DFT results

At the optPBE-vdW level, BaPt2In2 (I4/mmm) shows an E_f of -0.7 eV atom⁻¹.
At the LDA level, NaSrN (No. 107) shows an E_f of 0.1 eV atom⁻¹.
According to r²SCAN, Sc₄Ba₃O₉ (No. 166) has an E_f of -3.5 eV atom⁻¹.
At the PBEsol level, CuLaSr (No. 63) shows an E_f of 0.0 eV atom⁻¹.
According to RPA@r2SCAN, InAu₂PdSb (No. 156) (remark: doubtful: it includes the strain energy of another functional's geometry) has an E_f of -0.1 eV atom⁻¹.
According to LDA, Na₂KCsS₂ (No. 99) (remark: doubtful: it includes the strain energy of another functional's geometry) has an E_f of -1.2 eV atom⁻¹.
According to PBEsol, ZrCaGeO₅ (No. 15) has an E_f of -2.8 eV atom⁻¹.
At the PBEsol level, NbMg₅O₆ (No. 12) (remark: doubtful: a missing or small moment may come from starting with too little spin, or none) shows an E_f of -2.3 eV atom⁻¹.
According to PET-OMat-S (machine-learned potential), TlNa₂CsCl₄ (No. 10) has an E_f of -1.8 eV atom⁻¹.
According to HSE06+D3(BJ), WTiS₂Te₂ (No. 156) has an E_f of -0.8 eV atom⁻¹.
At the mBEEF level, K₂PBr₅ (No. 107) shows an E_f of -1.2 eV atom⁻¹.
At the r2SCAN+SOC level, Al₅P₂AsSb₂ (No. 160) shows an E_f of -0.5 eV atom⁻¹.
According to PBEsol, ZrSi (No. 225) has an E_f of -0.7 eV atom⁻¹. Experiment gives ZrSi (phase not stated) a formation enthalpy of -149.5 kJ/mol.
According to SCAN+rVV10, In₄Ni₂Y (No. 139) has an E_f of -0.1 eV atom⁻¹.
According to PBEsol, Zn₄SeTe₃ (No. 115) has an E_f of -0.5 eV atom⁻¹.
According to rev-vdW-DF2, InAuCa₂ (No. 123) has an E_f of -0.7 eV atom⁻¹.
At the PBEsol level, GaAl₃Ca₂Te₈ (No. 6) shows an E_f of -0.7 eV atom⁻¹.
According to SevenNet-0 (machine-learned potential), BiCa₂IO₆ (No. 146) has an E_f of -1.7 eV atom⁻¹.
At the LDA level, Rh₄W (No. 139) shows an E_f of -0.1 eV atom⁻¹.
At the PET-OMat-S (machine-learned potential) level, AlGa₄BN₂As₄ (No. 8) shows an E_f of -0.1 eV atom⁻¹.
According to r²SCAN, Hf₂ScKO₆ (No. 44) has an E_f of -3.4 eV atom⁻¹.
At the PET-OMAD-S (machine-learned potential) level, Sc₂Ba₂AsP (No. 74) shows an E_f of -0.9 eV atom⁻¹.
At the r2SCAN+SOC level, Ru4PdSi5 (P4/mmm) shows an E_f of -0.5 eV atom⁻¹.
At the PBEsol level, AlGa₄TlSb₆ (No. 156) shows an E_f of -0.1 eV atom⁻¹.